Computed values

Si-terminated ZrSi2(021) slab with one Sc atom substituted for Si in its uppermost atomic plane, c < a < b setting; BEEF-vdW on rescaled rev-vdW-DF2 geometries (remark: the same calculation in rev-vdW-DF2 missed its lab check on pure metals); Sc_Si defect formation energy with chemical potentials from solid Sc and solid Si 0.60 eV; E_seg (vs. equivalent site 5.6 Å deep, negative when this site is preferred) -0.62 eV
single gallium atom substituted into the ruthenium lattice 4.4 Å beneath the (10-11) face; rev-vdW-DF2 (remark: this method missed its lab check on pure metals); E_subst for Ga replacing Ru, with μ(Ga) = E(GaH3, gas) − (3/2)E(H2, gas) and μ(Ru) = E(solid Ru) per atom -1.50 eV
S in place of one Ta atom 3.7 Å below the N-terminated ε-TaN(10-11) surface; RPBE on rescaled rev-vdW-DF2 geometries (remark: the same calculation in rev-vdW-DF2 missed its lab check on pure metals; metastable, as a structure with a displaced host atom lies over 1 eV lower); reaction energy for substituting S for Ta, consuming H2S(g) and releasing H2(g) and Ta(s) 7.29 eV
single iridium atom substituted into the tungsten lattice 1.5 Å beneath the (100) face; BEEF-vdW on rescaled rev-vdW-DF2 geometries (remark: the same calculation in rev-vdW-DF2 missed its lab check on pure metals); Ir_W defect formation energy with chemical potentials from solid Ir and solid W 0.39 eV; E_seg (vs. equivalent site 4.6 Å deep, negative when this site is preferred) -0.14 eV
substitutional beryllium on an tantalum site in a-Ta75Si25, avg. over sites; RPBE on r2SCAN geometries (remark: not checked against measurements; a learned potential made the glass); formation energy of the substitutional atom, bulk Be and Ta references 0.43 eV
substitutional zirconium on an tantalum site in a-Ru37Ta37N26, avg. over sites; RPBE on r2SCAN geometries (remark: not checked against measurements; a learned potential made the glass; only 2 sites gave a value); formation energy of the substitutional atom, bulk Zr and Ta references -0.67 eV
substitutional silicon on an tantalum site in a-Ta40W35Si25, avg. over sites; PBEsol on r2SCAN geometries (remark: not checked against measurements; a learned potential made the glass; only 2 sites gave a value); formation energy of the substitutional atom, bulk Si and Ta references 0.65 eV
B in place of one Ti atom 0.4 Å below the Si/Ti-terminated TiSi(210) surface, axes b < c < a, B relaxes off the site; RPBE on rescaled rev-vdW-DF2 geometries (remark: the same calculation in rev-vdW-DF2 missed its lab check on pure metals); E_subst for B replacing Ti, with μ(B) = E(BH3, gas) − (3/2)E(H2, gas) and μ(Ti) = E(solid Ti) per atom 1.59 eV; E_seg (vs. equivalent site 5.1 Å deep, negative when this site is preferred) -1.32 eV
substitutional gallium on an tantalum site in a-TaB2, avg. over sites; r²SCAN (remark: not checked against measurements; a learned potential made the glass); formation energy of the substitutional atom, bulk Ga and Ta references 2.84 eV
Rh_Si in PtSi(011) (Si termination, depth 1.9 Å), cell edges b₀ < a₀ < c₀; rev-vdW-DF2 (remark: this method missed its lab check on pure metals); Rh_Si defect formation energy with chemical potentials from solid Rh and solid Si 1.57 eV; E_seg (vs. equivalent site 5.1 Å deep, negative when this site is preferred) -0.06 eV
silver replacing one titanium atom 0.6 Å below the C54 TiSi2(131) surface terminated by silicon and titanium, unit cell with a < b < c; RPBE on rescaled rev-vdW-DF2 geometries (remark: the same calculation in rev-vdW-DF2 missed its lab check on pure metals); Ag_Ti defect formation energy with chemical potentials from solid Ag and solid Ti 2.17 eV; E_seg (vs. equivalent site 4.6 Å deep, negative when this site is preferred) -0.81 eV
substitutional silver on an tantalum site in a-Ta39Al14N47, avg. over sites; RPBE on r2SCAN geometries (remark: not checked against measurements; a learned potential made the glass); formation energy of the substitutional atom, bulk Ag and Ta references 2.49 eV
Ti(0001) with one top-layer Ti atom replaced by Ni; BEEF-vdW on rescaled rev-vdW-DF2 geometries (remark: the same calculation in rev-vdW-DF2 missed its lab check on pure metals; magnetic, but relaxed without spin); substitutional defect formation energy E_f (μ_Ni from ferromagnetic bulk Ni, μ_Ti from bulk Ti) -0.68 eV; E_seg (vs. equivalent site 4.5 Å deep, negative when this site is preferred) -0.48 eV
substitutional lithium on an tungsten site in a-W4N, avg. over sites; RPBE on r2SCAN geometries (remark: not checked against measurements; a learned potential made the glass); formation energy of the substitutional atom, bulk Li and W references 0.67 eV
TiN(100) surface with one Ti atom 4.2 Å below it replaced by Ag; RPBE on rescaled rev-vdW-DF2 geometries (remark: the same calculation in rev-vdW-DF2 missed its lab check on pure metals); Ag_Ti defect formation energy with chemical potentials from solid Ag and solid Ti 6.53 eV
Pt(111) with one top-layer Pt atom replaced by H, H off-centre in the vacancy, vacancy formation energy included; RPBE on rescaled rev-vdW-DF2 geometries (remark: the same calculation in rev-vdW-DF2 missed its lab check on pure metals); replacement energy of Pt by H, with ½ H2(g) as the H source and solid Pt as the Pt reservoir 0.46 eV; E_seg (vs. equivalent site 4.6 Å deep, negative when this site is preferred) -0.06 eV
single Sb-for-Si substitution 2.6 Å under the mixed Si–Ti termination of Ti5Si3(0001); r2SCAN+rVV10 on rescaled rev-vdW-DF2 geometries (remark: the same calculation in rev-vdW-DF2 missed its lab check on pure metals; the slab may have a lower magnetic state); E_subst for Sb replacing Si, with μ(Sb) = E(SbH3, gas) − (3/2)E(H2, gas) and μ(Si) = E(solid Si) per atom -0.43 eV; E_seg (vs. equivalent site 5.1 Å deep, negative when this site is preferred) -0.02 eV
Al-terminated NiAl(100) slab with one W atom substituted for Al in its uppermost atomic plane; rev-vdW-DF2 (remark: this method missed its lab check on pure metals; the clean slab may be magnetic); W_Al defect formation energy with chemical potentials from solid W and solid Al 2.71 eV
Zr in place of one Si atom 5.4 Å below the Sc-terminated ScSi(010) surface, axes c < a < b; rev-vdW-DF2 (remark: this method missed its lab check on pure metals; run without spin, though it may be magnetic); Zr_Si defect formation energy with chemical potentials from solid Zr and solid Si 3.67 eV
substitutional beryllium on an tantalum site in a-TaC, avg. over sites; PBEsol on r2SCAN geometries (remark: not checked against measurements; a learned potential made the glass); formation energy of the substitutional atom, bulk Be and Ta references 2.40 eV
K on Ta's site in amorphous TaC, mean over sites; RPBE on r2SCAN geometries (remark: not checked against measurements; a learned potential made the glass); formation energy of the substitutional atom, bulk K and Ta references 4.63 eV
Ni-terminated δ-Ni2Si(100) with Ir substituted for one Si atom 3.5 Å below the surface, cell edges b₀ < a₀ < c₀; RPBE on rescaled rev-vdW-DF2 geometries (remark: the same calculation in rev-vdW-DF2 missed its lab check on pure metals; the clean slab may be magnetic); Ir_Si defect formation energy with chemical potentials from solid Ir and solid Si 2.60 eV
substitutional palladium on an tantalum site in a-TaB2, avg. over sites; r²SCAN (remark: not checked against measurements; a learned potential made the glass); formation energy of the substitutional atom, bulk Pd and Ta references 1.76 eV
Zr in place of one Al atom 4.0 Å below the Al-terminated Al3Ti(110) surface; r2SCAN+rVV10 on rescaled rev-vdW-DF2 geometries (remark: the same calculation in rev-vdW-DF2 missed its lab check on pure metals); Zr_Al defect formation energy with chemical potentials from solid Zr and solid Al 0.53 eV